1. ReBa2RbO6 in P21/c: r2SCAN mh* (∥ b) 3.4 m₀, m* of holes at 13° from the normal to (001) 5.8 m₀, mh* (13° from a) 10 m₀
2. mullite-type Al5O9B: r2SCAN c-axis hole effective mass 4.5 m₀, effective mass of holes in the a direction 19 m₀
3. Mg3CaFr4F12 in R-3m: r2SCAN effective mass of holes in the a–b plane 4.8 m₀
4. CsKTl2Cl8 in I-4: r²SCAN+rVV10 effective mass of holes in the a–b plane 8.9 m₀, c-axis hole effective mass 26 m₀